Simulation summary

Within r2SCAN, wolframite-type scandium niobate (No. 13) (+2% (001) biaxial strain) is found to have a longest distance from Sc to its first shell of neighbours of 2.246 Å and a strain normal to the (001) plane of -1.686 %. orthorhombic lanthanum scandate (No. 62) (+1.2% strain applied along the [010] axis) was studied in r2SCAN, where its longest distance from Sc to its first shell of neighbours equals 2.129 Å and its mean transverse strain equals -0.329 %. Within r2SCAN, InSc2Y3N6 (No. 12) (+2.4% strain applied along the [010] axis) is found to have a longest distance from Sc to its first shell of neighbours of 2.438 Å and a mean transverse strain of -0.522 %. Nb2Sc5O12 (No. 12) (-0.5% (100) biaxial strain) was studied in r2SCAN, where its longest distance from Sc to its first shell of neighbours equals 2.385 Å and its strain normal to the (100) plane equals 0.460 %. Within r2SCAN, thortveitite (scandium disilicate) (No. 12) (pressure: 6 GPa) is found to have a longest distance from Sc to its first shell of neighbours of 2.162 Å and a change in volume of -3.302 %. Within r2SCAN, Ir2CoScB2 (No. 66) is found to have a longest distance from Sc to its first shell of neighbours of 3.047 Å. scandium monogermanide (No. 63) (+0.8% (001) biaxial strain) was studied in r2SCAN, where its longest distance from Sc to its first shell of neighbours equals 3.061 Å and its strain normal to the (001) plane equals -0.448 %. ordered Sc0.25Al0.75N (No. 38) (+1% (010) biaxial strain) was studied in r2SCAN, where its longest distance from Sc to its first shell of neighbours equals 2.067 Å and its strain normal to the (010) plane equals -0.650 %. scandium digermanide (No. 63) was studied in r2SCAN, where its longest distance from Sc to its first shell of neighbours equals 3.073 Å. Sc4As3S (No. 65) (-1% (001) biaxial strain) was studied in r2SCAN, where its longest distance from Sc to its first shell of neighbours equals 2.705 Å and its strain normal to the (001) plane equals 0.595 %. InSc2YN4 (No. 25) (+2% (010) biaxial strain) was studied in r2SCAN, where its longest distance from Sc to its first shell of neighbours equals 2.337 Å and its strain normal to the (010) plane equals -1.325 %. Sc2Se2Te (No. 71) (pressure: 1 GPa) was studied in r2SCAN, where its longest distance from Sc to its first shell of neighbours equals 2.895 Å and its change in volume equals -2.135 %. ordered Sc2Hf0.5Ti0.5Ir3 (No. 12) (+1% (100) biaxial strain) was studied in r2SCAN, where its longest distance from Sc to its first shell of neighbours equals 3.441 Å and its strain normal to the (100) plane equals -0.837 %. Within r2SCAN, ScSbTi4O11 (Cm) is found to have a longest distance from Sc to its first shell of neighbours of 2.472 Å. Within r2SCAN, scandium(III) sulfide (No. 12) (-2.25% strain applied along the [010] axis) is found to have a longest distance from Sc to its first shell of neighbours of 2.710 Å and a mean transverse strain of 0.548 %. Within r2SCAN, InSc2N3 (No. 71) (+3% strain applied along the [100] axis) is found to have a longest distance from Sc to its first shell of neighbours of 2.320 Å and a mean transverse strain of -0.591 %.